crystal	space group	theory	calculated largest eigenvalue gap in the neighborhood of the Fermi level [eV]	calculated E_gap (HOMO-LUMO) [eV]
AlGa2Li3O6	Cm	GW (G0W0 from HSE06)	3.980	3.980